1. tetragonal strontium titanium trioxide in I4/mcm, tetragonal, Ir(Ti), charge -1: r2SCAN meta-GGA (remark: such values missed their lab check, which had only other elements) initial-state Sr 3d binding-energy shift from the perfect crystal (mean over 8 atoms 3.4 Å from the defect's centre) 0.15 eV, initial-state Ti 2p binding-energy shift from the perfect crystal (mean over 3 atoms 3.9 Å from the defect's centre) -0.17 eV